{"formula": "Si(111) with a full layer of F, one on each top Si atom", "case": "etch step (*Si)SiF3 + *Si-F → *Si + *Si + SiF4(g) (SiF4 leaving, with a neighbour's F; once the site has reacted with 2 F2), 1.15 nm^2 surface supercell", "xc": "transition-state theory on rev-vdW-DF2//r²SCAN+rVV10", "remark": "r2SCAN+rVV10 missed its lab check on barriers; an adsorbed atom starts beneath the surface", "log10(k [s⁻¹]) of the activated step at 25 °C": -1.8, "log10(k [s⁻¹]) of the activated step at 250 °C": 4.7, "log10(k [s⁻¹]) of the activated step at 600 °C": 8.2}
{"formula": "amorphous In-Ga mixed oxide with a molar In-to-Ga ratio of 1:5", "case": "O atom (bonded to 3 Ga at 1.88 to 2.05 Å), defect-free, melt-quenched sample 1", "xc": "HSE06 on r²SCAN geometries", "remark": "such values missed their lab check; a learned potential made the glass", "¹⁷O C_Q [MHz]": 3.19}
{"formula": "gaseous Mo(NtBu)2Br⁺", "case": "singlet, cation of: bromobis(tert-butylimido)molybdenum", "xc": "ωB97X-D3(BJ)", "Hirshfeld charge on Mo [e]": 0.92, "Hirshfeld charge on each tert-butylimido ligand [e]": 0.08, "Hirshfeld charge on Br [e]": -0.07}
{"formula": "rutile TiO2", "sg": "P42/mnm", "case": "Ag on Ti's site, net spin 0 μB at charge +1 and 1 μB at charge 0", "xc": "DD-r²SCAN", "remark": "the same atoms are lower as another defect; depends on the cell's size", "mass-weighted atomic displacement between the relaxed +1 and 0 charge states [amu^½ Å]": 1.57, "ΔR_max between charge states +1 and 0 [Å]": 0.12}
{"formula": "bare a-InGaZnO4", "case": "C atom (bonded to 2 H and C, and to Ga of the surface) of intact adsorbed (3-dimethylaminopropyl)dimethylindium, coverage = 0.86/nm2", "xc": "r²SCAN ΔSCF on r²SCAN+rVV10 geometries", "remark": "not checked against measurements; one small patch, and a learned potential made the glass; partly dissociated, with a bond stretched by over 18%; at best metastable, as a reacted form is lower", "core-level C 1s binding-energy shift (relative to C bonded to 2 H, C and In in gaseous InMe2(dmp)) [eV]": 0.49, "initial-state part of the C 1s shift (relative to C bonded to 2 H, C and In in gaseous InMe2(dmp)) [eV]": 1.61, "final-state (screening) part of the C 1s shift (relative to C bonded to 2 H, C and In in gaseous InMe2(dmp)) [eV]": -1.12}
{"formula": "Pca2₁ HfO2 with 3.12% Ba on cation sites, compensated by vacancies on 1.56% of O sites", "case": "(111) layer biaxially strained by +1%, one Hf31BaO63 quasirandom cell, no configurational averaging", "xc": "PBEsol", "remark": "not checked against measurements", "direction-averaged clamped-strain static permittivity": 23.6, "low-frequency dielectric constant along the growth direction at constant strain": 22.8, "average high-frequency dielectric constant ε∞": 5.11, "clamped static relative permittivity along a (long axis)": 21.2, "ε22^S (static)": 25.3, "clamped static relative permittivity along the polar axis c": 24.3}
{"formula": "the gas-phase dissociation Ir(CO)2(NO)⁺ → Ir(CO)2 + NO⁺", "xc": "ωB97M-V//ωB97X-D3(BJ)", "remark": "not checked against measurements", "dissociation energy D_0 [eV]": 2.66}
{"formula": "a-SiO2 (1 OH per 6 Si, Si36O75H6 supercell)", "case": "reaction Si-O + NH3 → Si-NH2 + H-O of one molecule with one Si-O bond, for one 1.64 Å Si–O bond chosen for its low-energy transition state, attacked Si coordinated by 4 O, leaving O by 2 Si, Si–O–Si angle 120°", "xc": "r²SCAN+rVV10", "remark": "the glass is a bond-switching model", "ZPE correction to the energy of the reactant complex (relative to the isolated molecule and pristine glass) [eV]": 0.16, "ZPE correction to the TS energy (relative to the gas-phase molecule and the empty glass) [eV]": 0.07, "zero-point energy correction to the reaction energy (relative to the free gas and the empty glass) [eV]": 0.09}
{"formula": "gas-phase dissociative ionization e⁻ + Ru(chd)(CO)3 → Ru(chd)(CO)2 + CO⁺ + 2 e⁻", "case": "chd: 1,3-cyclohexadiene", "xc": "B2GP-PLYP-D3(BJ)//ωB97X-D3(BJ)", "remark": "not checked against measurements", "thermodynamic energy threshold E_thr at 0 K [eV]": 15.85}
{"formula": "α-cristobalite SiO2(101) slab bearing 4.9 single silanols (≡Si-OH) per square nanometer of surface", "case": "band of the torsion of OH bonded to Si (mixed with the N-C stretch of CH3 bonded to N; rock of CH3 bonded to C; one mode per cell) at the reacting site after the step O-H* + Hf(NEtMe)4 → O-Hf(NEtMe)3* + HNEtMe, supercell cross-section 1.6 nm²", "xc": "r²SCAN+rVV10", "remark": "the product may have lower forms", "participation of the named motion in the band [%]": 25}
{"formula": "amorphous indium gallium zinc oxide with an atomic ratio of In:Ga:Zn = 3:2:1", "case": "In atom (bonded to 5 O; to 6 O without the defect; 3.33 Å from the defect) at interstitial H (charge -1; as a hydroxyl; nearest metals Zn at 2.5 Å, Ga at 2.5 Å, In at 2.7 Å, In at 2.8 Å and Ga at 3.0 Å)", "xc": "r²SCAN", "remark": "not checked against measurements; a learned potential made the glass; metals trap two of the electrons, and in HSE06 such forms are almost never as stable as charge +1; without the cell's charged background, about 0.2 eV higher per unit of positive charge; with the core hole its sign may differ", "initial-state In 1s core-level binding energy shift relative to the In average in the defect-free film [eV]": 0.03, "In 1s binding energy shift without final-state effects, relative to the same atom in the absence of the defect [eV]": 0.47}
{"formula": "gas-phase dissociation MgCl(OMe)⁺ → Mg(OMe)⁺ + Cl", "xc": "ωB97M-V//ωB97X-D3(BJ)", "remark": "not checked against measurements", "dissociation energy D_0 [eV]": 2.69}
{"formula": "Au", "sg": "Fm-3m", "case": "freestanding [100]-oriented nanowire, 1.56 nm in diameter,, 45 atoms per period", "xc": "r²SCAN", "remark": "this method missed its lab check on elements' work functions", "workfunction ϕ [eV]": 5.01}
{"formula": "(0001) surface of β-Si3N4 with NH2 and NH coverages of 6.0 and 6.0 nm⁻²", "case": "C atom (in C9H24HfN3; bonded to 3 H and C; one of 3 alike) of the adsorbed product of the step N-H* + Hf(NEtMe)4 → N-Hf(NEtMe)3* + HNEtMe, coverage = 0.67/nm2", "xc": "PBEsol ΔSCF on r²SCAN+rVV10 geometries", "remark": "its lab check passed, but had no case like this; the product may have lower forms", "C 1s BE (vs. E_vac of the adsorbate-free surface, one-point calibration to experiment) [eV]": 288.74}
{"formula": "Ge-substituted Pca2₁ Hf0.5Zr0.5O2, 6.25% of cation sites", "case": "single-domain (001) epitaxial film at -2% in-plane biaxial strain, single Hf15Zr15Ge2O64 SQS, 1 ∥ long axis, 3 ∥ polarization defined relative to the fluorite phase", "xc": "PBEsol", "remark": "not checked against measurements", "piezoelectric coefficient e33 [C/m2]": -1.07, "piezoelectric coefficient e31 [C/m2]": -1.43, "piezoelectric coefficient e32 [C/m2]": -1.85, "piezoelectric coefficient e15 [C/m2]": -0.16, "piezoelectric coefficient e24 [C/m2]": 0.88}
{"formula": "P21/c monoclinic Hf0.5Zr0.5O2 with 3.12% Gd and 3.12% Ga cation-site substitution and 1.56% compensating O-site vacancies", "case": "relaxed lattice parameters and positions (zero stress), one Hf15Zr15GdGaO63 SQS, no configurational averaging", "xc": "LDA", "remark": "not checked against measurements", "average high-frequency dielectric constant ε∞": 5.08}
{"formula": "bare bixbyite-type In2O3(111)", "case": "ligand transfer O* + CCl4 → O-CCl3* + Cl*, which hands Cl to a top In atom (originally bonded to 5 O), 1.78 nm^2 surface supercell", "xc": "rev-vdW-DF2//r²SCAN+rVV10", "remark": "not checked against measurements; a lower path may exist; the ligand ends on another atom", "reaction barrier with respect to the adsorbed reactant [eV]": 0.55, "transition-state energy vs. reactants at infinite separation [eV]": -0.11, "Eb,rev [eV]": 2.49, "overall barrier (largest rise from any state to a later one) [eV]": 0.55}
{"formula": "the gas-phase dissociation GaMe2(SiMe3) → GaMe(SiMe3) + CH3", "xc": "PBE0-D3(BJ)//ωB97X-D3(BJ)", "remark": "not checked against measurements", "BDE at 0 K [eV]": 3.01}
{"formula": "face-centered cubic Ir", "case": "substitutional Zn dopant (Zn(Ir))", "xc": "PBEsol", "remark": "this method missed its lab check", "relaxation volume [Å^3]": -0.6, "formation energy sensitivity to equibiaxial tensile strain in the (111) plane, ∂E_form/∂ε [meV/%]": 21, "strain coefficient of the formation energy for uniaxial stress along [100], tension positive [meV/%]": 6}
{"formula": "gas-phase reaction Mo(CO)5(OH2) → Mo(CO)4(OH2) + CO", "xc": "CCSD(T)//PBE0-D3(BJ)", "bond strength as the dissociation enthalpy at T = 298 K [kJ mol⁻¹]": 133.3}
{"formula": "wet-etch step in which HF and H3O⁺ in water jointly break the Y-O bond of the Y2O3 cluster model YCl2(H2O)-OY(OH)2(H2O)", "case": "reactants plus 3 explicit H2O, preformed etchant complex conc. 1 M, incoming group attaches to the metal first", "xc": "PBE0-D3(BJ)/SMD//B3LYP-D4", "remark": "this method missed its lab check; the metal has fewer neighbors than in many solids, so may react far more easily than its film; the metal may hold too few waters; ωB97M-V's barriers on metals are below measured ones; forms with a further bridge, which can be much lower, were left out", "largest free energy barrier at 25 °C measured from the reactants or any preceding minimum [kJ mol⁻¹]": 48.8, "common logarithm of the transition-state theory (TST) rate per bond per second with 1 molar pre-associated etchant at 25 °C": 4.2}
{"formula": "cubic diamond (C)", "case": "substitutional Si dopant (Si(C))", "xc": "r²SCAN", "minimum Si–C interatomic distance in charge state 0 [Å]": 1.71, "distance of the Si atom from the lattice site, charge 0 [Å]": 0.00}
{"formula": "Ge(100)-(2×1):H with H–Ge–Ge–H dimers", "xc": "r²SCAN ΔSCF on r²SCAN+rVV10 geometries", "remark": "a 3p hole stands in for the 3d one", "vacuum-referenced Ge 3d5/2 XPS binding energy of the interior component at a depth of roughly 4 Å (calibrated to a single measured peak) [eV]": 33.66}
{"formula": "gas-phase DEA channel PH2(NCO) + e⁻ → PH2 + NCO⁻", "xc": "ωB97M-V//ωB97X-D3(BJ)", "remark": "not checked against measurements", "thermodynamic energy threshold E_thr at 0 K [eV]": 0.11}